gaseous MnH2 (name: manganese dihydride) was studied in PBE0-D3(BJ)//ωB97X-D3(BJ), where its EA_ad equals 0.40 eV. gaseous WHEt4 (name: tetraethylhydridotungsten) was studied in ωB97M-V//ωB97X-D3(BJ) (remark: not checked against measurements; a ground state's spin is unsure), where its EA (adiabatic, to the rearranged anion) equals 0.77 eV. Within B2GP-PLYP-D3(BJ)//ωB97X-D3(BJ), gaseous AlCl2(iPr-amd) (name: dichloro(N,N'-diisopropylacetamidinato)aluminium) (remark: not checked against measurements; the ion is at best metastable; a dipole-bound anion wouldn't show in this basis) is found to have an EA_ad of -0.10 eV. Within r²SCAN-D4//ωB97X-D3(BJ), gaseous V(NtBu)I3 (name: (tert-butylimido)triiodovanadium) (remark: not checked against measurements; the double hybrid and the other functionals disagree) is found to have an EA_ad of 2.77 eV. Within ωB97M-V//ωB97X-D3(BJ), gaseous InCl(iPr-amd) (name: chloro(N,N'-diisopropylacetamidinato)indium) (remark: not checked against measurements) is found to have an EA_ad of 2.24 eV. Within ωB97M-V//ωB97X-D3(BJ), gaseous TiEt3 (name: triethyltitanium) (remark: not checked against measurements; a ground state's spin is unsure) is found to have an EA (adiabatic, to the rearranged anion) of 0.47 eV. Within CCSD(T)//ωB97X-D3(BJ), gaseous InMe3(NHMe2) (name: (dimethylamine)trimethylindium) (remark: not checked against measurements; the ion is at best metastable; a dipole-bound anion wouldn't show in this basis) is found to have an adiabatic electron affinity for forming the anion as weakly bound fragments of -0.32 eV. Within r²SCAN-D4//ωB97X-D3(BJ), gaseous As(NEt2)2(OH) (name: bis(diethylamino)(hydroxy)arsine) (remark: not checked against measurements; the ion is at best metastable) is found to have an EA_ad of -0.37 eV and a vertical photodetachment energy of the anion of 1.28 eV.